DFT results

Task: estimate the r2SCAN+rVV10 result for Et2S adsorbed on bare Cu(111) (coverage 1.14 per nm², intact).
Answer: shortest interfacial S-Cu bond, adsorbate S to substrate Cu 2.29 Å and largest change in S-C bond length on adsorption 0.020 Å